First-principles data

Compound & System & Theory & Remark & Result \\
\hline
interface-adjacent H interstitial in the Al2O3/Al0.25Ga0.75N(0001) heterostructure & z = 0.9 Å into the Al0.25Ga0.75N from interface 2, Al0.25Ga0.75N N face (000-1) against Al2O3, coordination 1 N (q = +1) and 2 Al (q = -1) & TASK & one site in one model; a metastable level in HSE06; the H stays a proton, with its electrons on the stack's own atoms; its depth differs with its charge; the same calculation in HSE06 missed its lab check & transition level above valence band of Al0.25Ga0.75N (0/-1) 1.33 eV \\
an N vacancy with added H near the interface of Si3N4 on the polar faces of Al0.25Ga0.75N & 1.2 Å into the amorphous Si3N4 from interface 1, the metal face, (0001), of Al0.25Ga0.75N against Si3N4 & HISS & one site in one model; the passivant doesn't stay bonded at the defect; its depth differs with its charge; the same calculation in HSE06 missed its lab check & transition level above valence band of Al0.25Ga0.75N (+4/+2) 1.03 eV; transition level above valence band of Al0.25Ga0.75N (+2/0) 2.66 eV \\